Calculated properties

- Au2InBi in P4/mmm, uniaxial strain ∥ [100]: -1.5%: HSE06 theoretical band gap E_g 0.00 eV